Q: What does GGA-PBEsol give for Au3Ni [I4/mmm, tetragonal]?
A: The ρ0λ along c is 8.798 10⁻¹⁶ Ω m² and the relative total energy (P4/mmm phase taken as zero) is 34.56 meV per atom.

Task: estimate the r²SCAN result for CaCuGeSi2 [I4mm, tetragonal].
Answer: ρ0λ along c 61.86 10⁻¹⁶ Ω m²

Q: What does r²SCAN give for CuHf4Sc [P4/mmm, tetragonal]?
A: The ρ0λ along c is 26.06 10⁻¹⁶ Ω m².

Task: estimate the r²SCAN result for SrPtZn [P-6m2].
Answer: ρ0λ along c 24.17 10⁻¹⁶ Ω m²

Task: estimate the r²SCAN result for SrRu2SiP [I4mm].
Answer: ρ0λ along c 12.94 10⁻¹⁶ Ω m²

Task: estimate the r²SCAN result for MgLuAu2Zn2 [P-3m1] (on the lattice of MgLaAu2Zn2).
Answer: ρ0λ along c 13.58 10⁻¹⁶ Ω m²

Q: What does r²SCAN give for AuGe2InLa [I-4m2, tetragonal]?
A: The ρ0λ along c is 12.37 10⁻¹⁶ Ω m².

Task: estimate the GGA-PBEsol result for MoNi2Ga [P4/mmm] (on the lattice of MoNi2Al).
Answer: ρ0λ along c 9.572 10⁻¹⁶ Ω m²

Task: estimate the r²SCAN result for As2Ni2Sr [P-3m1, trigonal].
Answer: ρ0λ along c 21.55 10⁻¹⁶ Ω m²

Q: What does GGA-PBEsol give for Ag2CuMg3 [P4/mmm, tetragonal] (in the unit cell of Mg3AuAg2)?
A: The ρ0λ along c is 10.26 10⁻¹⁶ Ω m².

Task: estimate the GGA-PBEsol result for B4ScTa [P6/mmm, hexagonal].
Answer: ρ0λ along c 30.27 10⁻¹⁶ Ω m²

Q: What does r²SCAN give for CoIrSi4 [R-3m, rhombohedral]?
A: The ρ0λ along c is 18.94 10⁻¹⁶ Ω m².

Q: What does GGA-PBEsol give for Ag3Cd2Sr [P6/mmm, hexagonal]?
A: The ρ0λ along c is 8.977 10⁻¹⁶ Ω m².

Q: What does r²SCAN give for AsScY [P4/nmm, tetragonal] (remark: doubtful: two programs disagree under PBEsol)?
A: The ρ0λ along c is 89.15 10⁻¹⁶ Ω m².

Q: What does N12 give for IrPt [P4/mmm, tetragonal]?
A: The ρ0λ along c is 3.503 10⁻¹⁶ Ω m².

Q: What does GGA-PBEsol give for Al3BaMg [I-4m2, tetragonal] (in the unit cell of BaMgGa3)?
A: The ρ0λ along c is 24.79 10⁻¹⁶ Ω m².

Task: estimate the r²SCAN result for Cu3Pt2Sr [P6/mmm, hexagonal].
Answer: ρ0λ along c 11.62 10⁻¹⁶ Ω m²

Task: estimate the r²SCAN result for AsGa2N [P3m1, trigonal] ((0001) plane strained biaxially by -1%).
Answer: ρ0λ along c 91.62 10⁻¹⁶ Ω m², E(ε) − E(0) 2.170 meV per atom and mean in-plane normal stress in the tension-positive convention -2.163 GPa

Q: What does GGA-PBEsol give for Ge2HfNi2Pd [P4mm, tetragonal] ((001) plane strained biaxially by +3%)?
A: The ρ0λ along c is 12.06 10⁻¹⁶ Ω m², the E(ε) − E(0) is 9.812 meV per atom and the mean in-plane normal stress in the tension-positive convention is 3.631 GPa.

Q: What does r²SCAN give for Lu2ZrN3 [P-3m1]?
A: The ρ0λ along c is 35.86 10⁻¹⁶ Ω m².

Q: What does r²SCAN+rVV10 give for IrCuAl2 [P-6m2] (on the lattice of NiCuAl2)?
A: The ρ0λ along c is 6.719 10⁻¹⁶ Ω m².

Task: estimate the GGA-PBEsol result for AlPd5 [P4/mmm, tetragonal].
Answer: ρ0λ along c 11.09 10⁻¹⁶ Ω m²

Task: estimate the GGA-PBEsol result for CaCuSi3 [I4mm, tetragonal] (in the unit cell of CaPtSi3).
Answer: ρ0λ along c 52.12 10⁻¹⁶ Ω m²

Task: estimate the r²SCAN result for AlCaMgZn2 [I-4m2, tetragonal].
Answer: ρ0λ along c 10.90 10⁻¹⁶ Ω m²

Q: What does GGA-PBEsol give for AlPtSi [P4/nmm, tetragonal]?
A: The ρ0λ along c is 15.06 10⁻¹⁶ Ω m².

Task: estimate the r²SCAN result for Al2Co2Ge [P-3m1, trigonal].
Answer: ρ0λ along c 16.60 10⁻¹⁶ Ω m²

Q: What does GGA-PBEsol give for AgMgSn [I4mm, tetragonal]?
A: The ρ0λ along c is 9.910 10⁻¹⁶ Ω m², the νH is 0.412, the longitudinal wave speed cL in a polycrystal is 3.392 km s⁻¹, the shear sound speed (polycrystalline) is 1.313 km s⁻¹ and the Debye temperature ΘD from the average sound velocity is 161.3 K.

Q: What does r²SCAN give for GeSc2Te [R-3m, rhombohedral]?
A: The ρ0λ along c is 64.83 10⁻¹⁶ Ω m² and the relative total energy (P63/mmc phase taken as zero) is 19.88 meV per atom.

Q: What does r²SCAN give for AuBaGe2Zn [I4mm, tetragonal]?
A: The ρ0λ along c is 20.28 10⁻¹⁶ Ω m².

Task: estimate the r²SCAN result for Mg3Cu2 [P-3m1] (on the lattice of Mg3Zn2).
Answer: ρ0λ along c 8.281 10⁻¹⁶ Ω m²

Task: estimate the GGA-PBEsol result for AuBa2Cu2 [R-3m, rhombohedral] (in the unit cell of Ba2RhCu2).
Answer: ρ0λ along c 33.63 10⁻¹⁶ Ω m²

Q: What does r²SCAN give for MgRhZr [P4/nmm, tetragonal]?
A: The ρ0λ along c is 25.17 10⁻¹⁶ Ω m².